formula; space group; functional; maximum local magnetic moment [Bohr magnetons]; magnetization [T]; absolute DOS spin polarization at EF [%]; energetic preference for ferromagnetism over the lowest-lying alternative ordering [meV per magnetic atom]
BaNpO3; Pnma; PBE; 2.58; 0.41; 100; 28